[PBEsol on rescaled r²SCAN geometries] WSi2 in I4/mmm, tetragonal, V_W–C complex, C coordinated by 5 Si (remark: not checked against measurements): interstitial C–vacancy binding energy without zero-point correction (positive = attractive) = 1.69 eV, vacancy trap binding energy for the carbon interstitial (attraction positive, r2SCAN ZPVE included) = 1.69 eV
[RPBE on rescaled r²SCAN geometries] TiSi2 in Cmcm, orthorhombic, V_Si–C complex, most stable of the nonequivalent Si vacancy sites, C with 2 Si and 2 Ti neighbors (remark: not checked against measurements): interstitial C–vacancy binding energy without zero-point correction (positive = attractive) = 1.00 eV, vacancy trap binding energy for the carbon interstitial (attraction positive, r2SCAN ZPVE included) = 1.05 eV